Computed values

Rh3Au (Pm-3m, no. 221) | PBEsol+DMFT | highest long-lived on-site d-electron moment in the paramagnetic (PM) phase: 0.273 Bohr magnetons | largest instantaneous d-shell magnetic moment: 1.313 Bohr magnetons | quasiparticle mass renormalization: 1.331